## Cl/Ru(10$\bar{1}$0), Cl at 1.4 at./nm², strongest binding site
rev-vdW-DF2 results
vibrational frequency of Cl in the fixed host (lowest of three modes): 77 cm⁻¹
vibrational frequency of Cl in the fixed host (middle of three modes): 147 cm⁻¹
vibrational frequency of Cl in the fixed host (highest of three modes): 266 cm⁻¹